DFT results

CuGaSe2(101) (I-42d)/ZnGeAs2(101) (I-42d) heterostructure, coincidence cell 2 | r2SCAN+rVV10 with HSE06 band edges (remark: this method missed its lab check) | Ev(film) - Ev(substrate): -0.80 eV | Ec(film) - Ec(substrate): -0.46 eV
FeRh(110) (Pm-3m) on Nb2GaC(0001) (P63/mmc) | r2SCAN+rVV10 | work of separation: 4.94 J/m2 | shortest distance across the interface: 2.58 Å | work function of the film minus that of the substrate: 0.12 eV
Nb(110) in contact with ζ-Fe2N-type V2C(111) | r2SCAN+rVV10 | work of separation: 4.29 J/m2 | Wad (capped at 2γ_metal): 4.29 J/m2 | wetting angle θ: 43 ° | equilibrium interfacial distance d0: 1.49 Å
F-43m VFeSb(110) on F-43m BAs(110) | r2SCAN+rVV10 with HSE06 band edges | Ev(film) - Ev(substrate): -0.54 eV | Ec(film) - Ec(substrate): -0.85 eV
RhSi–AlN(10-10) interface | r2SCAN with HSE06 band edges (remark: this method failed its lab check) | Ec − EF at the interface: 2.58 eV | EF − Ev at the interface: 3.02 eV
Hf5Ge3–AlGaN2(000-1) interface | r2SCAN with HSE06 band edges (remark: this method failed its lab check) | Ec − EF at the interface: 1.78 eV | EF − Ev at the interface: 2.40 eV
AlP(110) (F-43m)/ZnSe(110) (F-43m) heterostructure | HSE06 hybrid DFT (remark: this method missed its lab check) | Ec(film) - Ec(substrate): -0.20 eV
Ba3V2O8(01-15) (R-3m) on GeS(100) (Pnma) | r2SCAN+rVV10 | work of separation: 0.48 J/m2 | shortest distance across the interface: 2.35 Å | interface dipole (ID): -0.45 eV
CuZn(110) in contact with ZrO2(−111) (baddeleyite type) | r2SCAN+rVV10 (remark: this method failed a lab check: a work of adhesion's change between two substrates) | work of separation: 0.82 J/m2 | Wad (capped at 2γ_metal): 0.82 J/m2 | wetting angle θ: 120 °
Ni(111) in contact with rock salt-type VC(110) | r2SCAN+rVV10 | equilibrium interfacial distance d0: 1.60 Å
a-Al2O3 covered by FeMg | r2SCAN meta-GGA (remark: a learned potential made the glass; this method failed a lab check: effective work function on HfO₂) | metal gate effective work function: 3.559 eV
F as an interstitial at the interface of Ge on Si(111), 1.95×10¹⁴ per cm² | HSE06 hybrid DFT (remark: another sort of site lies lower) | segregation energy from bulk Si: 0.11 eV | segregation energy from bulk Ge: -0.04 eV | partitioning energy (bulk Ge minus bulk Si): 0.15 eV